DFT results

amorphous InGaZnO4 (a-InGaZnO4), O atom (bonded to 1 In and 2 Ga at 1.85 to 2.09 Å), undefected host, quenched structure no. 7 / LAK on r2SCAN geometries (remark: such values missed their lab check; a learned potential made the glass) / ¹⁷O quadrupolar coupling constant C_Q: 6.72 MHz
In-Ga-Zn oxide (amorphous, 3:1:1 metal atomic ratio), O atom (bonded to 2 In, 1 Ga and 1 Zn; 3.70 Å from the defect) at interstitial H (charge -1; as H on metal; nearest metals Zn at 1.7 Å, In at 1.9 Å, Zn at 2.3 Å, In at 2.7 Å and In at 3.3 Å) / r2SCAN (remark: such values missed their lab check; a learned potential made the glass; usually not the lowest form at this charge; includes a lasting rearrangement of the glass) / ¹⁷O quadrupolar coupling constant C_Q: 2.62 MHz / EFG tensor asymmetry: 0.71
In-Ga-Zn oxide (amorphous, 2:1:2 metal atomic ratio), O atom (bonded to 1 In and 2 Zn; to 1 In, 1 Ga and 2 Zn without the defect; 1.59 Å from the defect) at interstitial H (charge -1; as a hydroxyl; nearest metals Zn at 2.4 Å, In at 2.5 Å, Zn at 2.7 Å, Zn at 2.7 Å and In at 2.9 Å) / LAK on r2SCAN geometries (remark: such values missed their lab check; a learned potential made the glass; metals trap two of the electrons, and in HSE06 such forms are almost never as stable as charge +1; includes a lasting rearrangement of the glass; the sign means little, as η is near 1) / ¹⁷O quadrupolar coupling constant C_Q: -2.73 MHz